Task: estimate the HSE06 result for CaB2Se4 (Cccm) (on the lattice of CaB2S4).
Answer: computed lowest direct band-gap energy E_dir 2.003 eV and orientationally averaged effective hole mass (harmonic average) 0.419 m_e